Calculated properties

With LDA on r2SCAN+rVV10 geometries, we obtain for a free-standing (101) slab of tetragonal (P42/nmc) ZrO2 with 6 cation layers (indexed on a 3.6 × 3.6 × 5.2 Å cell, bare, doped with 1 Ge for Zr per 45 Å² cell, dopants in the second cation layer) (remark: the same calculation in r2SCAN+rVV10 missed its lab check) a segregation energy from the film's middle (negative if favorable) of -0.053 eV per Ge.